Computed values

Compound & System & Functional & Remark & Surface reaction energy ΔE, each adsorbate in its own cell [eV] \\
\hline
the reaction Al(N(CH3)2)(Me-amd)* → Al(N(CH3)2)* + Me-amd* on Al/Sc-terminated Al3Sc(111) & Me-amd: N,N'-dimethylacetamidinate & r2SCAN+rVV10//rev-vdW-DF2 & this method puts whole depositions too far uphill & 0.43 \\